Within DFT (r2SCAN), Mg2Ir6B [#225] is found to have a mean Bader basin volume (Mg) of 4.9 Å³, a mean Bader basin volume (Ir) of 18.4 Å³ and a mean Bader basin volume (B) of 5.0 Å³. Within r2SCAN+rVV10, AlSbSeCl4 [I-4] is found to have a mean Bader basin volume (Al) of 4.6 Å³, a mean Bader basin volume (Sb) of 22.5 Å³, a mean Bader basin volume (Se) of 31.3 Å³ and a mean Bader basin volume (Cl) of 32.6 Å³. Cs2La2PaS6 [#12] was studied in r2SCAN+rVV10, where its mean Bader basin volume (Cs) equals 38.8 Å³, its mean Bader basin volume (La) equals 21.6 Å³, its mean Bader basin volume (Pa) equals 20.5 Å³ and its mean Bader basin volume (S) equals 35.2 Å³. Within DFT (r2SCAN), YCu3Zn [#107] is found to have a mean Bader basin volume (Y) of 15.7 Å³, a mean Bader basin volume (Cu) of 16.0 Å³ and a mean Bader basin volume (Zn) of 17.0 Å³. CaO2 [#15] was studied in DFT (r2SCAN), where its mean Bader basin volume (Ca) equals 11.4 Å³ and its mean Bader basin volume (O) equals 13.3 Å³. C22H42N4NiO6 [P-1] was studied in r2SCAN+rVV10, where its mean Bader basin volume (N) equals 9.5 Å³, its mean Bader basin volume (H) equals 6.2 Å³, its mean Bader basin volume (Ni) equals 8.9 Å³, its mean Bader basin volume (C) equals 7.4 Å³ and its mean Bader basin volume (O) equals 16.1 Å³. Within DFT (r2SCAN), RhGa3 [Cmcm] is found to have a mean Bader basin volume (Rh) of 18.2 Å³ and a mean Bader basin volume (Ga) of 14.7 Å³. NaLiMn(CO3)(PO4) [#4] was studied in r2SCAN+U, where its mean Bader basin volume (Na) equals 8.6 Å³, its mean Bader basin volume (Li) equals 3.4 Å³, its mean Bader basin volume (Mn) equals 8.3 Å³, its mean Bader basin volume (C) equals 3.4 Å³, its mean Bader basin volume (P) equals 2.8 Å³ and its mean Bader basin volume (O) equals 16.2 Å³. SrPd12 [#139] was studied in DFT (r2SCAN), where its mean Bader basin volume (Sr) equals 17.2 Å³ and its mean Bader basin volume (Pd) equals 16.6 Å³. Ba2Pd5As4 [#69] was studied in DFT (r2SCAN), where its mean Bader basin volume (Ba) equals 27.1 Å³, its mean Bader basin volume (Pd) equals 20.2 Å³ and its mean Bader basin volume (As) equals 20.8 Å³. Within DFT (r2SCAN), ordered Hf0.5Ti0.5Rh [#123] is found to have a mean Bader basin volume (Hf) of 13.9 Å³, a mean Bader basin volume (Ti) of 9.2 Å³ and a mean Bader basin volume (Rh) of 20.2 Å³. Within DFT (r2SCAN), Zr4Rh3Pd [#6] is found to have a mean Bader basin volume (Zr) of 14.1 Å³, a mean Bader basin volume (Rh) of 22.7 Å³ and a mean Bader basin volume (Pd) of 22.1 Å³.